[PBEsol] Rh₂Sb [Pnma, #62], (100) surface plane, 11.4-Å-thick slab: surface formation energy = 1.43 J/m^2
[EAM (force field)] MgAg3 [P63/mmc], (0001) surface, 4.7 Å film: surface formation energy = 0.75 J/m^2
[PBEsol] YGe [Pnma, #62], (100) surface plane, 11.8-Å-thick slab: surface formation energy = 1.69 J/m^2
[N12] Cr₅Al [Cmmm, #65], (100) surface plane, 8.2-Å-thick slab (remark: doubtful: it includes the strain energy of another functional's geometry): surface formation energy = 3.01 J/m^2